| Compound | Case | Functional | Remark | Transport cross-section σtr at E = 100 eV [Å²] | Transport cross-section σtr at E = 300 eV [Å²] | Transport cross-section σtr at E = 1000 eV [Å²] | Transport cross-section σtr at E = 3000 eV [Å²] |
|---|---|---|---|---|---|---|---|
| isolated neutral He–Lu atom pair | lowest electronic state found, classical scattering by the repulsive part of the potential, by centre-of-mass energy | scalar-relativistic Hartree-Fock | not checked against measurements | 1.75 | 0.882 | 0.376 | 0.153 |